ordered In0.25Al0.75Sb (R3m, rhombohedral), Si incorporated on the Sb sublattice (Si_Sb) (site 1 of 4), Si doping level: 25%
functional: r2SCAN
a: 4.339 angstrom
length of lattice vector c: 42.86 angstrom
mean dopant-site bond length (CN = 4): 2.593 angstrom
relative change in volume per atom: -5.740 %

Sc2MnPd9 (P4/mmm, tetragonal), neutral O in an interstitial position (O_i), 24-atom host supercell, chemical potentials taken from the elemental phases
functional: PBEsol
energy of formation: -0.68 eV

Mg5Pd4In4 (P-1), neutral Pd-on-In antisite, 26-atom cell
functional: PBEsol
DOS near E_F (about ±0.4 eV): 0.319 states/eV per atom

MnHfF6 (R-3, rhombohedral), Lu incorporated on the Hf sublattice (Lu_Hf), sublattice concentration 1/4
functional: r2SCAN+rVV10
remark: doubtful: it relaxed to a cell whose proportions differ from the given one's by over 8%
total magnetic moment per cell: 19 μB
maximum local spin moment: 4.428 μB

Pd4Sn (Fdd2, orthorhombic)
functional: r2SCAN
calculated band gap: 0.00 eV

Ag5Se (P-62m, hexagonal)
functional: r2SCAN
DOS near E_F (about ±0.4 eV): 0.206 states/eV per atom

Nb5Mo4 (0001) surface (P-3m1, trigonal), t_film = 8.3 Å
functional: r2SCAN
WF: 3.77 eV

CaNi4O8 (R-3m), Ag substituting for Ni (site 1 of 2), 1 in 8
functional: BEEF-vdW
DOS near E_F (about ±0.4 eV): 0.495 states/eV per atom
near-E_F spin polarization: 34.56 %
total magnetic moment per cell: 2.897 μB
maximum local spin moment: 1.149 μB